Formula; Space group; System; Method; Remark; Result
BaLaTi₂O₅; P4/mmm, tetragonal; -; PBEsol+DMFT; -; computed E_gap 0.00 eV
InGa₆P₃As₄; R3m, rhombohedral; under biaxial strain of +3% in the (0001) plane; DFT-PBEsol; -; mean atomic volume 23.3 A^3/atom
VNi2Al; P4/mmm; +2% biaxial strain in the (001) plane, other dimensions held; DFT-PBEsol; -; "electronic density of states near the Fermi level (within about 0.2 eV) 0.982 states/eV per atom; ⟨v_F⟩ 3.137 10⁵ m/s; E_strained − E_unstrained 11.26 meV/atom; mean in-plane normal stress in the tension-positive convention 7.349 GPa"
Ti₃Sn; Pm3̄m, cubic; -; hybrid DFT (HSE06); -; computed E_gap 0.00 eV
rutile TaO₂; P4₂/mnm, tetragonal; -; DFT-PBEsol; -; electronic density of states near the Fermi level (within about 0.2 eV) 0.400 states/eV per atom
PbSrBiSbO₆; F4̄3m, cubic; -; DFT (r2SCAN); -; hole eff. mass (directional harmonic avg.) 0.631 m₀
MgTi₃Ru₄; R3̄m, rhombohedral; -; DFT (r2SCAN); -; "ρ 8.240 g/cm3; mean nearest-neighbour (NN) spacing 2.612 angstrom; cell parameter a 4.349 angstrom; lattice parameter c 21.12 angstrom; average nearest-neighbor distance at the 14-coordinate Ru site 2.833 angstrom"
PtAuO₂; P2/m, monoclinic; -; DFT-PBEsol; doubtful; cell parameter a 5.987 angstrom